Calculated properties

With r²SCAN, we obtain for Y2C3N6 (C2/m) (+1% uniaxial strain along [010]) (remark: doubtful) a hole mass (harmonic mean over directions) of 1.582 m_e. With PBEsol, we obtain for AgCd2GaO4 (Ama2) a reflectance at 589 nm of 13.76 %, a refractive index at 589 nm of 2.012, an extinction coefficient at 589 nm of 0.509, a refractive index at 193 nm of 1.905 and an extinction coefficient at 193 nm of 0.754. With PBEsol, we obtain for RuIn3 (P42/mnm) (-0.5% uniaxial strain along [100]) a calculated band gap of 0.2 eV. With rVV10, we obtain for CHP5O3 (Cc) a formation energy of -0.6 eV per atom. Calculations on Ba5Ga6 (P-6m2) with HSE06 (remark: without LO-TO splitting) yield a highest zone-center phonon frequency of 196 cm⁻¹. Calculations on GeC (P3m1) (at 6 GPa) with HISS yield a mean electron effective mass of 0.46 electron masses. With PBEsol, we obtain for ZrTaCoSi2 (I-4m2) a volume of 16 Å³ per atom. With r²SCAN, we obtain for ordered Ti0.5Zr0.5O2 (C2/m) (-3% uniaxial strain along [001]) a volume of 13 Å³ per atom. With rVV10, we obtain for TiSnS4 (P2/m) a formation energy of -0.9 eV per atom. Calculations on ScBi3Sb2Se9 (P3m1) with vdW-DF2 yield a calculated smallest direct gap of 0.343 eV. Calculations on CsCl-type LaSb (Pm-3m) with MS0 yield a formation energy of -1.1 eV per atom. In the lab, LaSb (NaCl type, Fm-3m) shows a formation enthalpy of -70.8 kcal/mol. With r²SCAN, we obtain for NbCo2 (P63/mmc) (-4.5% biaxial strain in the (10-10) plane, other dimensions held) (remark: doubtful) an energy relative to the unstrained cell of 70.72 meV/atom and a mean in-plane stress, positive in tension of -20.60 GPa.